Computed values

Si-I, manganese at an interstitial site (Mn_i), charge 0, spin 3/2, about C3v symmetry, nucleus: Si with 4 Si at 2.32 to 2.35 Å, 4.8 Å from the atom with the most spin by PBEsol on HSE06 geometries → integrated spin magnetization in the atom's Voronoi volume 0.023 electrons